platinum replacing one silicon atom 2.8 Å beneath the C54-phase TiSi2(131) surface terminated by silicon and titanium, axes chosen so that a < b < c; rev-vdW-DF2; height of Pt above the clean surface's top atoms: -2.76 Å; displacement of Pt from the lattice site: 0.08 Å; distance from Pt to the nearest Si: 2.51 Å; distance from Pt to the nearest Ti: 2.66 Å; Bader charge of Pt: -1.40 e; largest displacement of a host atom: 0.15 Å
one Pt-for-Si substitution 0.4 Å deep in NbSi2(10-12) with Si termination; rev-vdW-DF2; height of Pt above the clean surface's top atoms: -0.20 Å; displacement of Pt from the lattice site: 0.26 Å; distance from Pt to the nearest Si: 2.56 Å; distance from Pt to the nearest Nb: 2.70 Å; Bader charge of Pt: -0.97 e; largest displacement of a host atom: 0.54 Å
one platinum atom replacing titanium at a lattice site 1.3 Å below the terminating aluminum layer of the gamma-phase TiAl (110) surface, indices given with respect to the four-atom unit cell; rev-vdW-DF2; height of Pt above the clean surface's top atoms: -1.17 Å; displacement of Pt from the lattice site: 0.15 Å; distance from Pt to the nearest Al: 2.63 Å; distance from Pt to the nearest Ti: 2.83 Å; Bader charge of Pt: -2.62 e; largest displacement of a host atom: 0.14 Å
Pt in place of one Mo atom 0.1 Å below the Mo/Si-terminated tetragonal MoSi2(110) surface; rev-vdW-DF2; height of Pt above the clean surface's top atoms: -0.29 Å; displacement of Pt from the lattice site: 0.19 Å; distance from Pt to the nearest Si: 2.46 Å; Bader charge of Pt: -1.36 e; largest displacement of a host atom: 0.11 Å
Pt_Al in RuAl(110) (Al/Ru-terminated, site depth 4.2 Å); rev-vdW-DF2; height of Pt above the clean surface's top atoms: -4.20 Å; displacement of Pt from the lattice site: 0.01 Å; distance from Pt to the nearest Ru: 2.61 Å; distance from Pt to the nearest Al: 2.97 Å; Bader charge of Pt: -0.61 e; largest displacement of a host atom: 0.09 Å
one Pt-for-Si substitution 4.2 Å deep in TaSi2(10-12) with Si termination; rev-vdW-DF2; height of Pt above the clean surface's top atoms: -4.02 Å; displacement of Pt from the lattice site: 0.13 Å; distance from Pt to the nearest Si: 2.50 Å; distance from Pt to the nearest Ta: 2.70 Å; Bader charge of Pt: -1.29 e; largest displacement of a host atom: 0.25 Å
Pt in place of one Ni atom 1.7 Å below the Ni/Si-terminated NiSi(111) surface, axes b < a < c; rev-vdW-DF2; height of Pt above the clean surface's top atoms: -1.61 Å; displacement of Pt from the lattice site: 0.08 Å; distance from Pt to the nearest Si: 2.37 Å; distance from Pt to the nearest Ni: 2.68 Å; Bader charge of Pt: -1.42 e; largest displacement of a host atom: 0.19 Å
Mo(100) slab with a single Pt-for-Mo substitution at 3.0 Å depth; rev-vdW-DF2; height of Pt above the clean surface's top atoms: -3.03 Å; displacement of Pt from the lattice site: 0.01 Å; distance from Pt to the nearest Mo: 2.76 Å; Bader charge of Pt: -1.17 e; largest displacement of a host atom: 0.22 Å
Pt_Co in CoSi(100) (Co/Si-terminated, site depth 4.3 Å); rev-vdW-DF2; height of Pt above the clean surface's top atoms: -4.31 Å; displacement of Pt from the lattice site: 0.03 Å; distance from Pt to the nearest Si: 2.43 Å; distance from Pt to the nearest Co: 2.73 Å; Bader charge of Pt: -1.49 e; largest displacement of a host atom: 0.15 Å
Nb(110) slab with a single Pt-for-Nb substitution at 2.2 Å depth; rev-vdW-DF2; height of Pt above the clean surface's top atoms: -2.29 Å; displacement of Pt from the lattice site: 0.04 Å; distance from Pt to the nearest Nb: 2.81 Å; Bader charge of Pt: -1.59 e; largest displacement of a host atom: 0.07 Å
Pt in place of one Pd atom 1.9 Å below the Pd(100) surface; rev-vdW-DF2; height of Pt above the clean surface's top atoms: -1.92 Å; displacement of Pt from the lattice site: 0.01 Å; distance from Pt to the nearest Pd: 2.75 Å; Bader charge of Pt: -0.12 e; largest displacement of a host atom: 0.01 Å
W(100) slab with a single Pt-for-W substitution at 4.6 Å depth; rev-vdW-DF2; height of Pt above the clean surface's top atoms: -4.67 Å; displacement of Pt from the lattice site: 0.04 Å; distance from Pt to the nearest W: 2.76 Å; Bader charge of Pt: -1.15 e; largest displacement of a host atom: 0.07 Å
platinum substituted for one ruthenium atom 0.2 Å beneath the CsCl-type RuSi(110) surface terminated by both ruthenium and silicon; rev-vdW-DF2; height of Pt above the clean surface's top atoms: -0.09 Å; displacement of Pt from the lattice site: 0.08 Å; distance from Pt to the nearest Si: 2.55 Å; distance from Pt to the nearest Ru: 2.90 Å; Bader charge of Pt: -0.96 e; largest displacement of a host atom: 0.07 Å
Pt in place of one Mo atom 1.5 Å below the Si-terminated Mo3Si(110) surface, Pt relaxes off the site; rev-vdW-DF2; height of Pt above the clean surface's top atoms: -0.04 Å; displacement of Pt from the lattice site: 1.49 Å; distance from Pt to the nearest Si: 2.35 Å; distance from Pt to the nearest Mo: 2.70 Å; Bader charge of Pt: -1.15 e; largest displacement of a host atom: 0.19 Å
Pt in place of one Si atom in the top plane of the Si-terminated NiSi2(111) surface; rev-vdW-DF2; height of Pt above the clean surface's top atoms: -0.17 Å; displacement of Pt from the lattice site: 0.17 Å; distance from Pt to the nearest Si: 2.47 Å; distance from Pt to the nearest Ni: 2.48 Å; Bader charge of Pt: -0.81 e; largest displacement of a host atom: 0.19 Å
one Pt-for-Si substitution 5.3 Å deep in ZrSi2(021) with Si termination, axes c < a < b; rev-vdW-DF2; height of Pt above the clean surface's top atoms: -5.32 Å; displacement of Pt from the lattice site: 0.04 Å; distance from Pt to the nearest Si: 2.55 Å; distance from Pt to the nearest Zr: 2.85 Å; Bader charge of Pt: -1.25 e; largest displacement of a host atom: 0.10 Å
Al/Ni-terminated NiAl(110) with one Ni atom 4.2 Å below the surface replaced by Pt; rev-vdW-DF2; height of Pt above the clean surface's top atoms: -4.13 Å; displacement of Pt from the lattice site: 0.03 Å; distance from Pt to the nearest Al: 2.56 Å; distance from Pt to the nearest Ni: 2.86 Å; Bader charge of Pt: -2.73 e; largest displacement of a host atom: 0.12 Å